## NaCaLuH6 in P-6
at 0 K, r²SCAN results
largest clamped electro-optic coefficient: 0.27 pm/V
largest clamped electro-optic figure of merit n³r/ε with ε along the field: 0.26 pm/V
maximum clamped electro-optic figure of merit n³r: 2.3 pm/V

## Li2GeTeO6 in R3
a calculation of effective masses (r²SCAN on HSE06's structure, without spin-orbit coupling) results
mh* along the lightest direction: 4.40 mₑ
effective hole mass mh* along the direction of largest mass: 8.09 mₑ
energy separation to the next band at the valence band maximum: 0.16 eV
smallest r²SCAN direct gap between the first and second conduction bands near the band edge: 3.09 eV
minimum splitting between the top two valence bands near the VBM: 0.02 eV

## InOCl in Pmmn, gap: own, wavelength: 2000, thickness: 500
r²SCAN+rVV10 results
calculated absorption onset relative to the band gap: 0.55 eV
calculated Kane energy EP of the lowest direct interband transition: 0.44 eV
spread in the absorption edge across light polarizations: 0.12 eV
optical absorption coefficient α at 2000 nm: 0.00 per μm
theoretical maximum solar cell efficiency for a film 500 nm thick: 0.9 %
refractive index at a wavelength of 2000 nm: 1.92

## Ge3SiAs4Se4 in Pnn2
r²SCAN+rVV10 results
static dielectric constant: 10